Computed values

iPrOH adsorbed on α-cristobalite SiO2(101) with 4.9 single silanols per nm², coverage 0.61 per nm², intact / r²SCAN+rVV10 / shortest hydrogen bond (O-H···O, from the surface's H to the acceptor): 1.75 Å / largest change in C-O bond length on adsorption: 0.017 Å / largest change in O-H bond length on adsorption: 0.017 Å